Calculated properties

2H beta-gallium monoselenide, Na replacing Se, 1/16 substitution / r2SCAN+rVV10 (remark: doubtful: it includes the strain energy of another functional's geometry) / ΔE_sub 2.2 eV
Sr2IrCoSi2 (P-4m2), Ru substituting for Ir, 1 in 4 / PET-OMat-S (machine-learned potential) / ΔE_sub 0.4 eV
ZnCaBaSe3 (No. 63), La replacing Ca, 1/6 substitution / r²SCAN / ΔE_sub 0.5 eV
In3O4 (No. 141), Zn replacing In (4-fold site), 1/12 substitution / LDA / ΔE_sub -0.7 eV
MgSiO3 (magnesium metasilicate) (No. 44), F replacing O (site 1 of 4), 1/18 substitution / r²SCAN / ΔE_sub 3.2 eV
ordered Cd0.5Zn0.5Se (No. 122), S replacing Se, 1/16 substitution / PBEsol / ΔE_sub -0.2 eV
Ti3SiO8 (No. 8), Hf replacing Ti (5-fold site), 1/9 substitution / PBEsol (remark: doubtful: the cell isn't fully relaxed) / ΔE_sub -0.3 eV
stannite-type SnHgCu2Te4, vanadium replacing Cu, 1/8 substitution / r2SCAN+D3(BJ)-ATM (remark: doubtful) / ΔE_sub 0.5 eV
Mg2BeCdS4 (R3m), Mn substituting for Cd (site 1 of 2), 1 in 6 / HSE06 (remark: doubtful: it includes the strain energy of another functional's geometry) / ΔE_sub -1.0 eV
IrNbBa2O6 (No. 225), Rb replacing Ba, 1/6 substitution / vdW-DF-cx (remark: doubtful: it includes the strain energy of another functional's geometry) / ΔE_sub 3.1 eV
Al2InBP4 (No. 160), Si replacing Al (site 1 of 2), 1/8 substitution / r²SCAN / ΔE_sub 1.7 eV
Al3N2P (No. 8), Si replacing Al (site 5 of 6), 1/36 substitution / HSE06 (remark: doubtful: the cell isn't fully relaxed) / ΔE_sub 1.4 eV
La2Cu2O5 (Pbam), V substituting for La, 1 in 8 / r²SCAN (remark: doubtful) / ΔE_sub 3.4 eV
corundum-type V2O3 (R-3c), P substituting for O, 1 in 24 / GAM (remark: doubtful: it includes the strain energy of another functional's geometry) / ΔE_sub 5.8 eV
Al4AuCaGe2 (No. 166), In replacing Al (next to 1 Au and 3 Ge), 1/16 substitution / r²SCAN / ΔE_sub 0.4 eV
In4Ga3P6As (R3m), Sb substituting for P (site 1 of 6), 1 in 18 / PET-OMat-S+D3(BJ) (machine-learned potential) / ΔE_sub 0.4 eV
body-centered cubic vanadium metal, Zn substitutional, 1/32 substitution / HSE06 / ΔE_sub -0.2 eV
WC-type molybdenum mononitride (No. 187), Na replacing Mo, 1/27 substitution / r²SCAN (remark: doubtful) / ΔE_sub -0.9 eV
tetragonal perovskite strontium hafnium oxide, C replacing O (6-fold site), 1/18 substitution / r2SCAN+rVV10 / ΔE_sub 9.1 eV
PtFe3Hf2 (No. 194), Au replacing Fe, 1/18 substitution / PBEsol (remark: doubtful) / ΔE_sub 0.6 eV
stannite-type copper zinc tin sulphide, Pt replacing Sn, 1/4 substitution / HSE06 (remark: doubtful: it includes the strain energy of another functional's geometry) / ΔE_sub 2.7 eV
AlTa3C2 (No. 194), Bi replacing Al, 1/8 substitution / SCAN+rVV10 (remark: doubtful: it includes the strain energy of another functional's geometry) / ΔE_sub 2.5 eV
Ca2K2PAs (No. 99), S replacing As, 1/4 substitution / r²SCAN / ΔE_sub -0.4 eV
D022 niobium trialuminide, Rh replacing Al (site 2 of 2), 1/27 substitution / PBEsol / ΔE_sub 0.1 eV
Y2GeO5 (yttrium oxyorthogermanate) (No. 15), Co replacing Ge, 1/4 substitution / PBEsol / ΔE_sub 3.8 eV
V6AlSn (Pm-3), Cd substituting for Al, 1 in 4 / r2SCAN+SOC (remark: doubtful: it includes the strain energy of another functional's geometry) / ΔE_sub 1.6 eV
alpha-trizinc diphosphide (No. 137), Ti replacing Zn (site 1 of 3), 1/24 substitution / r2SCAN+D3(BJ)-ATM+SOC / ΔE_sub -0.2 eV
cubic tin(IV) oxide (No. 205), Zn replacing Sn, 1/16 substitution / HSE06 (remark: doubtful: it includes the strain energy of another functional's geometry) / ΔE_sub 5.9 eV
GaTi2N MAX phase, Au replacing Ga, 1/8 substitution / PBEsol / ΔE_sub 0.4 eV
La8Ge5Sn (I-4), As substituting for Ge (site 1 of 2), 1 in 10 / r²SCAN / ΔE_sub -1.4 eV
Al3GaSc2N6 (No. 99), Ti replacing Sc (site 1 of 2), 1/8 substitution / LDA (remark: doubtful: it includes the strain energy of another functional's geometry) / ΔE_sub 0.3 eV
6R-TaSe2 (R3m), Y substituting for Ta (site 1 of 2), 1 in 8 / HSE06 (remark: doubtful: it includes the strain energy of another functional's geometry) / ΔE_sub -1.6 eV